First-principles data

We ran SCAN on the (11-20) face of ordered In0.6Ga0.4As0.6Sb0.4 (R3m) (4.4 Å thick layer) (remark: doubtful: it includes the strain energy of another functional's geometry) and found that its surface energy is 0.4 J/m2.
When the (010) face of TaW3Ag (Cm) (6.8 Å thick layer) is calculated with DFT (PBE), the work function is 4.9 eV.
We ran r2SCAN meta-GGA on the (11-20) face of Ga2NAs (R3m) (3.6 Å thick layer) and found that its electron affinity is 3.4 eV.
We ran DFT-LDA on a neutral Pt antisite on the Si site (Pt_{Si}) in TiPtSi (Pnma) (pure-element reservoirs, 24-atom supercell) (remark: doubtful: it includes the strain energy of another functional's geometry) and found that its formation energy is 2.0 eV.
We ran PET-OMat-S (machine-learned potential) on Sc2GaAl3N6 (C2/m) and found that its bulk modulus is 225 GPa.
When RuCuAl4 (I422) is calculated with PET-MAD-S 1.6 (machine-learned potential) (remark: doubtful: the cell is unstable against strain in DFT), the bulk modulus is 106 GPa.
When 3R-niobium disulfide is calculated with rev-vdW-DF2, the density of states within about 0.2 eV of the Fermi level is 0.858 states/eV per atom and the mean Fermi velocity is 2.528 10⁵ m/s.
When TiGaO3 (R3c) is calculated with SevenNet-0 (machine-learned potential), the energy of mixing from Ga2O3 and Ti2O3 in the R-3c structure is 65.39 meV/atom.
When SnPb3SeS3 (Pm-3m) is calculated with DFT (PBE) (remark: doubtful), the shear modulus (Hill average) is 28.89 GPa, the Young's modulus (Hill average) is 73.00 GPa, the elastic constant C11 is 121.7 GPa, the elastic constant C12 is 16.25 GPa, the elastic constant C44 is 18.87 GPa and the Poisson's ratio (Hill average) is 0.263.
When the (11-20) face of Ge3SSeTe (P3m1) (7.9 Å thick layer) is calculated with DFT (PBEsol), the electron affinity is 4.1 eV.
When the (111) surface of L12 Pt3Zn (Pm-3m) (11.2 Å film) is calculated with DFT (PBE), the density of states within about 0.2 eV of the Fermi level is 0.884 states/eV per atom.
When the (111) face of fcc copper (6.2 Å thick layer) is calculated with DFT (PBE) (remark: doubtful), the density of states within about 0.2 eV of the Fermi level is 0.350 states/eV per atom.
When Sb substituting for Ge (Sb_{Ge}) in ordered Ge0.75Si0.25O2 (R-3) (1/6 substitution) is calculated with DFT-LDA (remark: doubtful), the net spin moment of the cell is 0.191 μB and the largest spin moment on one atom is 0.053 μB.
We ran DFT (PBE) on the (11-20) face of ordered In0.8Ga0.2As0.8Sb0.2 (R3m) (8.6 Å thick layer) and found that its ionization potential is 4.8 eV.
When ordered Mg0.2Cd0.8Se (R3m) is calculated with DFT (PBE), the elastic Debye temperature is 190.6 K.
When B substituting for C (B_{C}) (site 4 of 5) in Al4HfZrC5 (R3m) (1/15 substitution) is calculated with DFT (PBEsol), the substitution energy is 2.2 eV.